K2Hf2BrCl5 (space group Amm2) by GGA-PBEsol (remark: doubtful: the cell and its end members may not have kept one structure) => mixing enthalpy with respect to P63/mmc KHfCl3 and P63/mmc KHfBr3 -0.273 meV/atom
La2Hf2O5Se2 (space group I4/mmm), (101) surface, 12.0 Å film by GGA-PBEsol => ionization potential (IP) 4.07 eV